| compound | system | functional | mean Zn–O_phosphoryl distance [angstrom] | ⟨r(Zn–OH2)⟩ [angstrom] | count of donated hydrogen bonds to outer-sphere water | no. of H-bonds accepted from outer H₂O |
|---|---|---|---|---|---|---|
| aqueous [Zn(HPO4)(H2O)5] | octahedral, singlet, ligand bound by 1 phosphoryl O, protonated at phosphoryl O; ligand, in any protonation state: phosphate | B3LYP-D4/C-PCM with 12 explicit outer waters | 2.066 | 2.165 | 9 | 9 |